DFT results

Calculations on Mo interstitial in a-SiOCN with 11% H (charge state q = +1, lowest-energy site per supercell, averaged over supercells) with r²SCAN (remark: this method missed its lab check; the glass is a bond-switching model) yield a nearest-neighbor distance of Mo of 2.06 Å.
With rev-vdW-DF2, we obtain for loss of one Cl atom from adsorbed SiBr2Cl to the surface, forming SiBr2* and Cl*, on Si-terminated NbSi2(10-12) (remark: this method missed its lab check) an activation energy (Ea) relative to the adsorbed reactant state of 0.19 eV.
Calculations on the 12 non-hydroxyl O atoms (those within 4 Å of the defect) at interstitial H (charge -1; as a hydroxyl; nearest metals In at 2.6 Å, Zn at 2.6 Å, Ga at 2.7 Å, In at 2.7 Å and In at 2.7 Å) in a-InGaZnO4 with r²SCAN (remark: not checked against measurements; a learned potential made the glass; metals trap two of the electrons, and in HSE06 such forms are almost never as stable as charge +1; without the cell's charged background, about 0.2 eV higher per unit of positive charge) yield an average initial-state O 1s core-level binding energy shift relative to the same atoms in the defect-free structure of -0.12 eV.
With HSE06 on r²SCAN geometries, we obtain for an O atom (bonded to 1 In, 1 Ga and 2 Zn at 1.93 to 2.15 Å) in a-InGaZnO (In:Ga:Zn = 1:3:6) (melt-quench model no. 4, without defects) (remark: such values missed their lab check; a learned potential made the glass) a ¹⁷O C_Q of -3.03 MHz.
Calculations on a free pair of neutral lanthanum atoms (spin treatment: unrestricted, state: lowest found) with scalar-relativistic r²SCAN yield a ⟨S²⟩ value at R = 0.35 Å of 2.01, a ⟨S²⟩ value at R = 0.4 Å of 6.01, a ⟨S²⟩ value at R = 0.45 Å of 0.00, a ⟨S²⟩ value at R = 0.5 Å of 0.00, a ⟨S²⟩ value at R = 0.6 Å of 0.00 and a ⟨S²⟩ value at R = 0.7 Å of 2.00.
Calculations on the reaction of H3PO4 with SiF3–OSi(OH)2F (model compound for SiO2) that cleaves the Si–O linkage in aqueous solution (3 additional explicit waters, etchant concentration 1 mol/L, associative mechanism, alternative to the lowest-energy path located) with r²SCAN-D4/SMD//B3LYP-D4 (remark: this method missed its lab check) yield a ΔG‡(25 °C, largest rise from reactants or any earlier minimum) of 47.0 kJ/mol.
With ωB97M-V//ωB97X-D3(BJ), we obtain for the gas-phase dissociation ZrCl4(OMe2)⁺ → ZrCl4 + Me2O⁺ (remark: not checked against measurements) a dissociation energy at 0 K of 0.69 eV.
With r²SCAN, we obtain for amorphous In-Y oxide (In:Y = 5:1) (remark: a learned potential made the glass; not checked against measurements) a mean q_Bader(In) of 1.92 e, a mean q_Bader(Y) of 2.25 e and a mean q_Bader(O) of -1.32 e.